the Mg-La-Pt-Cu compound Mg₄La₂PtCu in #38 was studied in AM05, where its DOS within ~0.4 eV of EF equals 0.616 states/eV per atom.